Calculated properties

Compound; Space group; Functional; νH; Polycrystalline longitudinal elastic wave velocity vl [km/s]; Transverse acoustic velocity vT in polycrystalline form [km/s]; Debye temperature (elastic) [K]
ScPtP; F-43m, #216; PBEsol; 0.346; 4.947; 2.400; 308.4
SrCaAuAl; Amm2, #38; PBEsol; 0.333; 3.161; 1.581; 173.4